Simulation summary

- (111) face of bare nickel, ordered monolayer of the carboxylic acid C7H5F9O2 (R-COOH → RCOO* + ½ H2, R = 1H,1H,2H,2H-perfluorohexyl), molecular coverage 3.21 nm⁻², 1 per periodic cell: BEEF-vdW on rev-vdW-DF2 geometries (remark: not checked against measurements) per-molecule reaction energy ΔE$_r$ (from the uncoated surface and gaseous reactant, ΔE$_r$ < 0 favorable) -1.12 eV, work function of the bare surface 5.27 eV
- silicon carbide (SiC) in #216, Mg_Si at the Si core of the 30° Shockley partial dislocation, Burgers vector 1/6⟨112⟩, line along ⟨110⟩, glide plane (111), core structure: glide set, with its core atoms paired along the line, one defect per 12.3 Å of line: DFT-r2SCAN (remark: not checked against measurements) (0/-2) transition level above the bulk valence band maximum for the defect at the dislocation core 1.63 eV, ε(+1/0) − E$_{VBM}$ in the bulk 0.21 eV, ε(0/-1) − E$_{VBM}$ in the bulk 0.53 eV, ε(-1/-2) − E$_{VBM}$ in the bulk 1.00 eV